Within r²SCAN, Y substituting for Sn in δ-AuSn (P63/mmc) (6.25% Y) is found to have an electronic DOS in a window of about ±0.4 eV centered on the Fermi energy of 0.341 states/eV per atom. ordered Sn0.1Ge0.1Si0.8 (Cm, monoclinic) was studied in GGA-PBEsol, where its formation enthalpy equals 0.0 eV/atom. Within rev-vdW-DF2, a two-dimensional structure of ordered Hf0.5Zr0.5S2 (C2/c, monoclinic) (1L nanosheet) is found to have an ionization potential of 6.6 eV. Within r²SCAN+SOC, LaY4P5 (lanthanum yttrium phosphide) (Immm, orthorhombic) is found to have an electronic DOS in a window of about ±0.2 eV centered on the Fermi energy of 0.065 states/eV per atom. Within r²SCAN, ordered Hf0.5Zr0.5SiC2 (P3m1, trigonal) is found to have an a-axis length of 3.327 angstrom, a unit-cell parameter c of 11.03 angstrom, a ρ of 5.873 g/cm3, an avg. NN distance rNN of 1.977 angstrom and a mean interatomic distance between zirconium and its 4 nearest neighbouring atoms of 2.136 angstrom. Within optB86b-vdW, a sheet of HfTaS2Se2 is found to have a workfunction of 5.1 eV. Co substituting for Cu in AuCu2Zn (Pmmm) (1 in 16) was studied in WC, where its electronic DOS in a window of about ±0.4 eV centered on the Fermi energy equals 0.368 states/eV per atom, its spin polarisation near the Fermi level equals -17.97 %, its M_tot per cell equals 1.131 μ_B and its maximum atom-resolved spin moment equals 1.191 μ_B. Neutral V_{Cr} in CrGe2F6 (P-1, triclinic) (36-atom supercell) was studied in DD-r²SCANH, where its calculated maximum bandgap in the neighbourhood of the Fermi energy equals 4.628 eV, its calculated energy gap between occupied and unoccupied states equals 4.628 eV, its M_tot per cell equals 10 μ_B and its maximum atom-resolved spin moment equals 3.327 μ_B. Bi_{Se} (site 2 of 2) in Pb3SSeTe (P3m1, trigonal) (site fraction 1/6) was studied in HSE, where its calculated maximum bandgap in the neighbourhood of the Fermi energy equals 0.565 eV and its calculated energy gap between occupied and unoccupied states equals 0.000 eV. Within GGA-PBEsol, the (001) surface of La-Au compound LaAu (Pnma, orthorhombic) (11.8 Å slab) is found to have a surface energy γ of 1.1 J/m2. InTiF5 (Imm2) was studied in GGA-PBEsol, where its hole eff. mass (directional harmonic avg.) equals 0.896 m0, its GH equals 6.22 GPa, its Young's modulus (Voigt–Reuss–Hill average) equals 17.45 GPa, its Voigt-Reuss-Hill Poisson ratio ν_VRH equals 0.402 and its vL (polycrystal) equals 3.432 km/s. Pt substituting for Ir (next to 6 Gd and 3 In) in GdIrIn (P31m) (1 in 9) was studied in PET-OMat-S (machine-learned potential), where its substitutional energy equals -0.9 eV. Within r²SCAN, Cd2HgS2Te (I-4m2, tetragonal) is found to have a hole eff. mass (directional harmonic avg.) of 0.180 m0. the (010) Cd2ZnSeTe2 surface (Cm, monoclinic) (4.4 Å slab) was studied in HSE03, where its E_vac − E_CBM equals 3.2 eV. Neutral Cu_{i} in Na3TeH (Pm-3m, cubic) (relative to the pure elements, supercell of 40 atoms) was studied in vdW-DF2 (remark: doubtful: it includes the strain energy of another functional's geometry), where its defect formation energy equals 2.9 eV. The (100) surface of Pt3Cu4 (C2/m) (10.4 Å film) was studied in SCAN+rVV10, where its calculated electronic band gap equals 0.0 eV.